First-principles data

With r2SCAN-D4//ωB97X-D3(BJ), we obtain for the gas-phase dissociative electron attachment e⁻ + BCl(OMe) → B(OMe) + Cl⁻ (remark: not checked against measurements) a thermodynamic energy threshold E_thr at 0 K of -0.04 eV.

With HSE06 on r2SCAN+rVV10 geometries, we obtain for the 180° domain wall on (10-10) in wurtzite BN (the zigzag inversion boundary IDB*, at -2% biaxial strain across the polar axis) (remark: not checked against measurements) an EDW of 905.6 mJ/m².

With LAK ΔSCF on r2SCAN geometries, we obtain for a Zn atom (neighbours O at 1.89, 1.91, 1.99 and 2.14 Å; nearest metal Zn at 2.83 Å; 2.48 Å from the defect) at an O vacancy (charge +2; the missing O was bonded to 1 In and 2 Zn; nearest metals In at 2.2 Å, Zn at 2.4 Å, Zn at 2.5 Å, Ga at 2.7 Å and Ga at 2.8 Å) in amorphous form of InGaZnO4 (remark: not checked against measurements; a learned potential made the glass; without the cell's charged background, about 0.2 eV higher per unit of positive charge) a ΔEB(Zn 2p) with respect to the pristine-film Zn average of 0.33 eV.

Calculations on a surface Ru atom (bonded to H and 9 Ru; level with the adsorbate-free surface's top heavy atom; one of 4 alike) beside reacted SiH3(NMe2) (split into C2H6NSi (on Ru) and 3 × H (on Ru)) on pristine ruthenium (0001) substrate (0.99 nm⁻² coverage) with RPBE ΔSCF on r2SCAN+rVV10 geometries (remark: its lab check passed, but had no case like this; other products may be lower) yield a Ru 3d5/2 core-level binding energy relative to EF (calibrated against one experimental peak) of 279.70 eV and a Ru 3d5/2 chemical shift referenced to the substrate's own Ru 3d5/2 line of -0.30 eV.

Calculations on wurtzite AlN co-doped with Zn (8.33% of cation sites) and Si (8.33% of cation sites) ((0001) film, 0% biaxial strain, one Al40Zn4Si4N48 SQS, single-domain) with r2SCAN (remark: not checked against measurements) yield a piezoelectric constant e33 of 1.34 C/m², a piezoelectric constant e31 of -0.55 C/m², a piezoelectric constant e15 of -0.30 C/m² and an e31,eff of a substrate-clamped thin film of -0.92 C/m².

With PBEsol + Boltzmann transport with a constant mean free path, we obtain for Lu5Ge3 (lutetium germanide) (space group P6_3/mcm, #193) (at the r2SCAN equilibrium geometry) (remark: the same calculation in r2SCAN missed its lab check) an effective carrier density derived from the magnitude of the averaged Hall coefficient at 295 K of 0.498 ×10²² cm⁻³ and a ratio of Hall mobility to mean free path (in nm) at 295 K of 3.42 cm² V⁻¹ s⁻¹.

With PBEsol, we obtain for Pt_Al in CuAl2 intermetallic (space group I4/mcm, #140) (remark: not checked against measurements) a relative formation energy of Pt (most stable site = 0) under extreme Cu-rich conditions, at which a native defect forms at no energy cost of 0.37 eV, a relative formation energy of Pt (most stable site = 0) under extreme Al-rich conditions, at which a native defect forms at no energy cost of 1.71 eV and an E_f − E_f,min for Pt sites at mid-range chemical potentials of 1.04 eV.

With DD-r2SCAN, we obtain for a nearest-neighbor P_Si–V_O pair in alpha-quartz SiO2 (space group P3_221, #154) (minimum-energy configuration at every charge state) (remark: not checked against measurements) a lowest principal value of the force dipole tensor at defect charge q = +1, Fermi level at the top of the valence band (positive when it dilates the crystal) of -12.6 eV, an intermediate principal component of the defect elastic dipole in charge state +1, Fermi energy at the valence-band maximum, positive for a defect that expands the host of -3.9 eV and a P1 in the +1 charge state for EF = Ev (elastic dipole principal values ordered P1 ≥ P2 ≥ P3, positive for dilatation of the crystal) of 0.6 eV.

With PBEsol + Boltzmann transport with a constant relaxation time, we obtain for 3R-Nb2CS2 (at the r2SCAN equilibrium geometry) (remark: the same calculation in r2SCAN missed its lab check on Hall coefficients for a constant mean free path; without dispersion, so weakly bound layers or chains may lie too far apart; the mean Hall coefficient's sign depends on the scattering that is assumed; so anisotropic that a polycrystal's value can lie far from the mean) a normal Hall coefficient at 295 K (low field along a, negative for n-type conduction) of 0.810 ×10⁻¹⁰ m³/C, a low-field ordinary RH (295 K, H ∥ c) of -3.03 ×10⁻¹⁰ m³/C and an ordinary Hall effect (OHE) coefficient averaged over orientations at 295 K (weak field, negative for electrons) of -0.469 ×10⁻¹⁰ m³/C.

With PBEsol on HSE06 geometries, we obtain for a nearest-neighbor F_C–V_Si pair in 4H-SiC (4H, charge state +2, S = 3/2, hexagonal Si and quasi-cubic C sites, approximately Cs symmetry) (remark: a state with opposed spins is lower; not HSE06's ground state) a net unpaired spin on all carbon atoms combined of 2.73 electrons, a net unpaired spin on all fluorine atoms combined of 0.02 electrons and a net unpaired spin on all silicon atoms combined of 0.24 electrons.

With r2SCAN, we obtain for fluorite-type PtGa2 (remark: not checked against measurements) a G/A (ballistic) across (001) of 0.942 ×10¹⁵ S/m², a G/A (ballistic) across (110) of 0.891 ×10¹⁵ S/m², a G/A (ballistic) across (111) of 0.936 ×10¹⁵ S/m² and a direction-averaged specific Sharvin conductance of 0.922 ×10¹⁵ S/m².

Calculations on an isolated Mo adatom on Cu(111) with 25% Ta in the top layer with r2SCAN+rVV10 (remark: the adatom is metastable, as it's lower once it enters or rearranges the surface; the adatom is partly embedded, or the surface buckles under it; functionals disagree on its spin; the added element's arrangement is assumed) yield an adatom–surface-atom exchange energy of -1.901 eV.

Calculations on Si3H8* → SiH3SiH2SiH2* + H* on Si-terminated tetragonal MoSi2(112) with 16.9 preadsorbed Si atoms/nm² (periodic surface cell of 1.24 square nanometres) with r2SCAN+rVV10//rev-vdW-DF2 (remark: the same calculation in rev-vdW-DF2 missed its lab check on clean surfaces' barriers; the layer has a lower arrangement that the search missed; the surface itself rearranges; counts from the reactant's rearranged layer) yield an ETS − E(gas-phase reactant) of -0.09 eV and a ΔEa,app (covered − clean), with gas-phase reference states of 0.11 eV.

With PBEsol (partly with r2SCAN force constants) + T-matrix and Boltzmann transport, we obtain for the O vacancy in alpha-Ga2O3 (defects of charge +2 at 1×10²⁰ cm⁻³, no scattering by free electrons or holes, mean over crystal directions) (remark: the same calculation in r2SCAN missed its lab check on dopants that give free carriers; the defect's scattering is probably a little low; the change in the bonds probably reaches beyond the atoms calculated; a lower structure may have been missed; this charge state may not be the stable one) a LTC at room temperature with a 20 nm boundary MFP of 5.18 W m⁻¹ K⁻¹, a LTC at room temperature with a 100 nm boundary MFP of 7.66 W m⁻¹ K⁻¹ and a LTC at room temperature with a 1000 nm boundary MFP of 11.0 W m⁻¹ K⁻¹.

With transition-state theory on r2SCAN+rVV10 (no better than guessing on published processes), we obtain for the initial uptake of SiH3(NSi2H6) with no inhibitor on bare (100)-oriented TiN relative to amorphous Si3N4 with surface group densities of 4.3 nm⁻² for NH2 and 4.3 nm⁻² for NH (precursor pressure of 10 Pa) (remark: this method missed its lab check on sticking probabilities; first steps on ideal surfaces, not a film's selectivity; one patch of a glass that a learned potential made; the slab has a lower form; this approach missed its lab check on selectivity; uptake on Si3N4 may be too low; uptake on TiN(100) may be too high) a decades of uptake selectivity, TiN(100) over Si3N4, at 150 °C of 9.0, a decades of uptake selectivity, TiN(100) over Si3N4, at 250 °C of 8.3 and a decades of uptake selectivity, TiN(100) over Si3N4, at 350 °C of 7.7.

Calculations on a free-standing 0.78 nm diameter [110] nanowire of RuSi (space group Pm-3m) (16 atoms per repeat, as Ru8Si8) with r2SCAN (remark: not checked against measurements; magnetic here, unlike the bulk, perhaps spuriously) yield an energy per atom relative to the bulk crystal at 0 K of 0.960 eV per atom and an excess energy per unit nominal surface area at 0 K of 2.43 J/m^2.

With PBE0-D3(BJ)//ωB97X-D3(BJ), we obtain for the dissociation of an isolated SOF3 molecule into SOF2 and F⁻ upon capture of a free electron (remark: not checked against measurements) a thermodynamic energy threshold E_thr at 0 K of -2.13 eV.

Calculations on the reaction O-H* + Ru(EtCp)2 → O-Ru(EtCp)* + EtCpH (Ru(EtCp)2 = bis(ethylcyclopentadienyl)ruthenium) at a full inhibitor layer of trimethoxy(propyl)silane (bound by Si(nPr)(OMe)3 + H* → SiC5H13O2* + CH4O; 2.0 per nm²) on non-crystalline TiO2 with 4.1 surface OH groups per square nanometer (1.46 nm² periodic slab model) with r2SCAN+rVV10 (remark: an unconfirmed saddle; one patch of a glass that a learned potential made) yield a Bader atomic charge of the O atom taking part in the reaction, at the transition state of -1.12 e.

Calculations on CHC adlayer on the Si-terminated NbSi2 (10-12) facet (periodic surface cell of 1.53 square nanometres) with r2SCAN+rVV10//rev-vdW-DF2 (remark: not checked against measurements; the surface itself rearranges) yield an average formation energy per adsorbate with respect to CH4 and H2 gases, 6.5 adsorbates/nm² of 3.17 eV, an average formation energy per adsorbate with respect to CH4 and H2 gases, 7.8 adsorbates/nm² of 3.31 eV and an average formation energy per adsorbate with respect to CH4 and H2 gases, 9.1 adsorbates/nm² of 3.40 eV.

With DD-PBE0, we obtain for the O-site N dopant in amorphous InGaZnO (In/Ga/Zn = 3/1/2) (host O site with Ga/Zn/In/In neighbours originally at 1.88/2.01/2.10/2.16 Å) (remark: a learned potential made the glass; not checked against measurements, and a related check on crystals missed; one site in one model; may include the glass's own relaxation) a (+/−) transition level below the conduction band of 0.75 eV and a (+/−) transition level above the valence band of 2.20 eV.

With DD-PBE0, we obtain for the N dopant at the O site of amorphous Ga-Zn-O with cation ratio Ga:Zn = 1:5 (oxygen site, original nearest neighbors: Ga 1.87 Å, Zn 2.02 Å, Zn 2.03 Å, Zn 2.12 Å) (remark: a learned potential made the glass; not checked against measurements, and a related check on crystals missed; one site in one model) a reaction energy for filling the oxygen vacancy with ½N2 (charge state 0 → -1, Fermi level at the CBM, negative if favorable) of -0.80 eV and a reaction energy for filling the oxygen vacancy with ½N2 (charge state +2 → -1, Fermi level at the CBM, negative if favorable) of -1.72 eV.

With HSE06 on r2SCAN geometries, we obtain for an O atom (bonded to 2 Ga and 1 Zn at 1.85 to 1.90 Å) in amorphous multicomponent oxide with In, Ga and Zn cations in a mole ratio of 1:1:2 (non-defective cell, melt-quench realization 1) (remark: such values missed their lab check; a learned potential made the glass) a ¹⁷O quadrupolar coupling constant C_Q of 5.36 MHz.

Calculations on W_i in Ta2C (tantalum carbide) (space group P-3m1, #164) with RPBE on r2SCAN geometries (remark: not checked against measurements) yield a solution energy of W relative to bulk W of 7.86 eV.

With ωB97M-V/SMD//B3LYP-D4 with no outer waters, we obtain for [Ga(C2H4N4)(H2O)5]³⁺(aq) (octahedral, singlet, ligand bound by 1 ring N, protonated at ring N; ligand, in any protonation state: 3-amino-1,2,4-triazole) a WBI(Ga–N_ring) of 0.51, a min. Ga–O(aqua) Wiberg bond order (WBO) of 0.38 and a largest Wiberg index between gallium and any aqua ligand of 0.40.

With optB88-vdW//rev-vdW-DF2, we obtain for Ru(tmm) adsorbed on Al-terminated RuAl(100) precovered with 1.9 tmm per nm² (1.07 nm² cell, tmm: trimethylenemethane) (remark: the same calculation in rev-vdW-DF2 missed its lab check on clean surfaces) an energy of formation from Ru(s), CH4(g) and H2(g) of 3.77 eV and a change in adsorbate binding energy from the clean surface (positive = weakened, negative = strengthened) of -0.11 eV.

Calculations on the gas-phase dissociative ionization e⁻ + (SiMeCl2)2 → CH3SiCl2SiCl2CH2⁺ (rearranged) + H + 2 e⁻ (parent molecule: 1,1,2,2-tetrachloro-1,2-dimethyldisilane) with B2GP-PLYP-D3(BJ)//ωB97X-D3(BJ) (remark: not checked against measurements) yield a thermodynamic energy threshold E_thr at 0 K of 10.05 eV.

Calculations on Ba_Ga in GaN (gallium nitride) (charge state -1, free-carrier scattering neglected, defect concentration 1 × 10²⁰ cm⁻³) with r2SCAN + T-matrix and Boltzmann transport (remark: this method missed its lab check on dopants that give free carriers) yield an average defect scattering rate of 1 THz phonons from mass contrast alone of 0.046 ns⁻¹, an average defect scattering rate of 1.5 THz phonons from mass contrast alone of 0.27 ns⁻¹, an average defect scattering rate of 2 THz phonons from mass contrast alone of 1.1 ns⁻¹, an average defect scattering rate of 3 THz phonons from mass contrast alone of 12 ns⁻¹, an average defect scattering rate of 4 THz phonons from mass contrast alone of 71 ns⁻¹ and an average defect scattering rate of 6 THz phonons from mass contrast alone of 26 ns⁻¹.

Calculations on CH3O/t-WSi2(112), Si-terminated surface (periodic surface cell of 1.24 square nanometres) with rev-vdW-DF2 (remark: the surface itself rearranges) yield an electron work function at a surface coverage of 5.6 nm⁻² of 3.88 eV, an average net Bader charge on each adsorbate at 5.6 nm^-2 of -0.81 e, an electron work function at a surface coverage of 6.4 nm⁻² of 3.69 eV, an average net Bader charge on each adsorbate at 6.4 nm^-2 of -0.82 e, an electron work function at a surface coverage of 7.2 nm⁻² of 3.50 eV and an average net Bader charge on each adsorbate at 7.2 nm^-2 of -0.82 e.

With PBEsol, we obtain for Cu on Si's site in TiSi (space group Pnma) (remark: not checked against measurements) a relative formation energy of Cu (most stable site = 0) under extreme Ti-rich conditions, at which a native defect forms at no energy cost of 0.00 eV, a relative formation energy of Cu (most stable site = 0) under extreme Si-rich conditions, at which a native defect forms at no energy cost of 2.23 eV and an E_f − E_f,min for Cu sites at mid-range chemical potentials of 0.00 eV.

With rev-vdW-DF2, we obtain for cyclo[C(CH3)(SiI3)CHCHCHCH] adsorbed on Si-terminated PtSi(011) (axes b < a < c) (remark: this method missed its lab check) a chemisorption or physisorption energy (negative if bound) of -1.89 eV and an energy of formation from CH4(g), SiH4(g), HI(g) and H2(g) of 2.50 eV.

With transition-state theory on HSE06-D3(BJ)//r2SCAN+rVV10, we obtain for MoO2Cl2 adsorbed on Si(100)-2×1:Cl, with a single Cl on every dimer atom (1.18 nm² periodic slab model) (remark: not checked against measurements) a 150 °C rate constant for desorption as the intact molecule, as log10(k/s⁻¹) of 12.7.

With CCSD(T)//ωB97X-D3(BJ), we obtain for the reaction MoOS2(g) → MoS2(g) + O(g) (remark: not checked against measurements; some of this molecule's thresholds have a large triples correction) a bond dissociation energy D_0 of 5.98 eV.